Calculated properties

RPBE + a wind-force scattering model gives the jump of one solute Ge atom into a neighboring Ru vacancy in ruthenium metal (P6₃/mmc) (jump distance 2.64 Å, fractional displacement (0.33, 0.67, 0.5)) (remark: the same calculation in r2SCAN missed its lab check; its sign is often wrong in transition metals) an electron-wind coefficient K = Z*_wind ρ for current along the jump (negative for a push along the electron flow) of 88 uOhm cm.

RPBE + a wind-force scattering model gives the jump of one solute Mo atom into a neighboring Nb vacancy in Nb (Im-3m) (2.86 Å jump with fractional vector 0.5, 0.5, 0.5) (remark: the same calculation in r2SCAN missed its lab check; its sign is often wrong in transition metals) an electron-wind coefficient K = Z*_wind ρ for current along the jump (negative for a push along the electron flow) of 125 uOhm cm.

LAK + a wind-force scattering model predicts that the jump of one host Si atom into a neighboring Si vacancy in titanium monosilicide (Pnma) (jump distance 2.39 Å, fractional displacement (-0.09, 0.5, 0.29)) (remark: the same calculation in r2SCAN missed its lab check; may be far off, as the crystal has few carriers; its sign is often wrong in transition metals) has an electron-wind coefficient K = Z*_wind ρ for current along the jump (negative for a push along the electron flow) of -84 uOhm cm.

PBEsol + a wind-force scattering model predicts that the jump of one solute Al atom into a neighboring W vacancy in wolfram (Im-3m) (jump distance 2.74 Å, fractional displacement (0.5, 0.5, 0.5)) (remark: the same calculation in r2SCAN missed its lab check; the calculated sign isn't robust; its sign is often wrong in transition metals) has an electron-wind coefficient K = Z*_wind ρ for current along the jump (negative for a push along the electron flow) of 29 uOhm cm.

PBEsol + a wind-force scattering model predicts that the jump of one host Zr atom into a neighboring Zr vacancy in AlZr₃ (Pm-3m) (jump distance 3.1 Å, fractional displacement (0.5, 0, 0.5)) (remark: the same calculation in r2SCAN missed its lab check; its sign is often wrong in transition metals) has an electron-wind coefficient K = Z*_wind ρ for current along the jump (negative for a push along the electron flow) of 210 uOhm cm.

r2SCAN + a wind-force scattering model gives the jump of one host Si atom into a neighboring Si vacancy in hafnium disilicide (Cmcm) (jump distance 3.41 Å, (Δx, Δy, Δz) = (-0.5, 0.2, 0) fractional, start: Si on 4c, dNN(Si-Si) = 2.58 Å, end: Si on 4c, dNN(Si-Si) = 2.39 Å) (remark: this method missed its lab check; its sign is often wrong in transition metals) an electron-wind coefficient K = Z*_wind ρ for current along the jump (negative for a push along the electron flow) of -46 uOhm cm, a K (= Z_wind·ρ, j ∥ a, negative along the electron flow) of -135 uOhm cm and an effective wind charge number times resistivity, K, current along the b axis (negative if the atom is pushed with the electrons) of -10 uOhm cm.

RPBE + a wind-force scattering model predicts that the jump of one host Al atom into a neighboring Al vacancy in Al5W (P6322) (2.74 Å jump with fractional vector 0, -0.33, 0.25, from the 2d Al site to the 6g Al site) (remark: the same calculation in r2SCAN missed its lab check; the calculated sign isn't robust; its sign is often wrong in transition metals) has an electron-wind coefficient K = Z*_wind ρ for current along the jump (negative for a push along the electron flow) of -2 uOhm cm.

LAK + a wind-force scattering model gives the jump of one solute Pt atom into a neighboring Al vacancy in Al (Fm-3m) (2.83 Å jump with fractional vector 0, 0.5, 0.5) (remark: the same calculation in r2SCAN missed its lab check) an electron-wind coefficient K = Z*_wind ρ for current along the jump (negative for a push along the electron flow) of -375 uOhm cm.

RPBE + a wind-force scattering model predicts that the jump of one host Al atom into a neighboring Al vacancy in Cu3Al (Pmmn) (4.19 Å jump with fractional vector -1, 0, 0, with the a axis shorter than b) (remark: the same calculation in r2SCAN missed its lab check) has an electron-wind coefficient K = Z*_wind ρ for current along the jump (negative for a push along the electron flow) of -41 uOhm cm.

PBEsol + a wind-force scattering model gives the jump of one host Al atom into a neighboring Al vacancy in Al3Sc (Pm-3m) (2.89 Å jump with fractional vector 0.5, 0.5, 0) (remark: the same calculation in r2SCAN missed its lab check; its sign is often wrong in transition metals) an electron-wind coefficient K = Z*_wind ρ for current along the jump (negative for a push along the electron flow) of -89 uOhm cm.

LAK + a wind-force scattering model gives the jump of one solute Hf atom into a neighboring Mo vacancy in molybdenum (Im-3m) (jump distance 2.73 Å, fractional displacement (0.5, 0.5, 0.5)) (remark: the same calculation in r2SCAN missed its lab check; its sign is often wrong in transition metals) an electron-wind coefficient K = Z*_wind ρ for current along the jump (negative for a push along the electron flow) of 68 uOhm cm.

LAK + a wind-force scattering model predicts that the jump of one host Al atom into a neighboring Al vacancy in HfAl (Cmcm) (4.27 Å jump with fractional vector 0, 0, 1) (remark: the same calculation in r2SCAN missed its lab check; another atom leaves its site on the way; its sign is often wrong in transition metals) has an electron-wind coefficient K = Z*_wind ρ for current along the jump (negative for a push along the electron flow) of -86 uOhm cm.

PBEsol + a wind-force scattering model predicts that the jump of one host Ca atom into a neighboring Ca vacancy in CaSi2 (R-3m) (3.87 Å jump with fractional vector 0, 1, 0) (remark: the same calculation in r2SCAN missed its lab check; the scattering model may not suit this case; may be far off, as the crystal has few carriers) has an electron-wind coefficient K = Z*_wind ρ for current along the jump (negative for a push along the electron flow) of 41 uOhm cm.

r2SCAN + a wind-force scattering model predicts that the jump of one host Pd atom into a neighboring Pd vacancy in PdAl (P213) (3 Å jump with fractional vector 0.2, -0.3, 0.5) (remark: this method missed its lab check; its sign is often wrong in transition metals) has an electron-wind coefficient K = Z*_wind ρ for current along the jump (negative for a push along the electron flow) of -261 uOhm cm.

LAK + a wind-force scattering model predicts that the jump of one solute Rh atom into a neighboring Au vacancy in gold (Fm-3m) (jump distance 2.92 Å, fractional displacement (0, 0.5, 0.5)) (remark: the same calculation in r2SCAN missed its lab check; may depend on the cell's size) has an electron-wind coefficient K = Z*_wind ρ for current along the jump (negative for a push along the electron flow) of -259 uOhm cm.

RPBE + a wind-force scattering model gives the jump of one host Si atom into a neighboring Si vacancy in W5Si3 (I4/mcm) (3.33 Å jump with fractional vector -0.16, -0.16, -0.5, from the 8h Si site to an equivalent one) (remark: the same calculation in r2SCAN missed its lab check; its sign is often wrong in transition metals) an electron-wind coefficient K = Z*_wind ρ for current along the jump (negative for a push along the electron flow) of 38 uOhm cm.